crystal	system	functional	remark	segregation energy relative to a substitutional site in bulk NiAl (negative = favorable segregation) [eV]
substitutional Cl on the Al sublattice at the Σ7 (321)/[-111] STGB in CsCl-type NiAl	solute swapped for an Al atom 0.6 Å from the plane of the boundary, one per 0.92 nm² of boundary area	DFT-r2SCAN	not checked against measurements	-1.24